DFT results

HSE run on triclinic KPH (space group P1) finished: electron effective mass m* = 0.49 m0